| Crystal | Symmetry | Case | Functional | Remark | Defect formation enthalpy ΔH_f [eV] |
|---|---|---|---|---|---|
| gallium aluminum phosphide (Ga5AlP6) | Pm | neutral Ga vacancy (V_Ga) (site 4 of 5), 24-atom cell, from the pure elements | DFT-PBE | doubtful: it includes the strain energy of another functional's geometry | 3.85 |
| TiZrPTe2 | - | neutral Te vacancy (V_Te) (next to 2 Ti and 1 Zr) in a sheet, 20-atom cell, from the pure elements | PET-MAD-S 1.6 (machine-learned potential) | - | 2.02 |
| Th3Au4 | R-3 | neutral Au interstitial, 28-atom cell, Au-rich | PET-OMat-S (machine-learned potential) | - | 0.89 |
| WVS2Se2 | P3m1 | neutral Se antisite on the S site (Se_S) (next to 3 V), 24-atom cell, from the pure elements | PBE+D3(BJ) | - | 0.51 |
| GeSi5N8 | I-4 | neutral N vacancy (next to 1 Ge and 2 Si), 28-atom cell, from the pure elements | DFT (LDA) | doubtful: it includes the strain energy of another functional's geometry | 5.00 |
| ordered Mg0.5Zn0.5O | Cm | neutral O vacancy (V_O) (site 5 of 8), 32-atom cell, from the pure elements | r2SCAN+D3(BJ)-ATM | doubtful: it includes the strain energy of another functional's geometry | 5.32 |
| orthorhombic PtSi | Pnma | neutral N at an interstitial site (N_i), 32-atom cell, Si-rich | DFT-r2SCAN | doubtful: it includes the strain energy of another functional's geometry | 1.64 |
| aluminum oxide (Al2O3) | Pbcn | neutral O vacancy (V_O) (site 2 of 2), 40-atom cell, O-rich | DFT-PBE | - | 6.46 |
| ordered Hf0.5Zr0.5GeO4 | I-4 | neutral Zr antisite on the Ge site (Zr_Ge) (site 2 of 2), 24-atom cell, from the pure elements | revTPSS | doubtful: it includes the strain energy of another functional's geometry | -4.86 |
| ordered Sc0.5In0.5N | P-1 | neutral Sc vacancy (V_Sc) (site 2 of 2), 24-atom cell, from the pure elements | DFT-r2SCAN | - | 9.85 |
| intermetallic YTh3 | Pm-3m | neutral Th antisite on the Y site (Th_Y), 32-atom cell, Th-rich | MACE-MPA-0 (machine-learned potential) | - | -0.02 |
| Ge2SiC | P-4m2 | neutral Si antisite on the C site (Si_C), 32-atom cell, from the pure elements | DFT-PBEsol | - | -1.74 |
| BeGeCTe | I212121 | neutral Be vacancy (V_Be), under +3% of biaxial strain in the (010) plane (on the ordered crystal's own axes), 32-atom cell, from the pure elements | DFT (LDA) | doubtful: it includes the strain energy of another functional's geometry | 1.75 |
| ordered HfGe0.5Si0.5O4 | I-4 | neutral O vacancy (V_O) (next to 1 Si), 24-atom cell, from the pure elements | DFT-PBEsol | doubtful: it includes the strain energy of another functional's geometry | 6.03 |
| niobium selenide (NbSe2) | - | neutral Nb vacancy (V_Nb) in a sheet, 36-atom cell, Se-rich | PET-OMAD-S (machine-learned potential) | - | 2.42 |
| Ge5Si9 | C2 | neutral Ge vacancy (V_Ge) (site 1 of 3), 28-atom cell, Si-rich | SevenNet-0 (machine-learned potential) | - | 2.35 |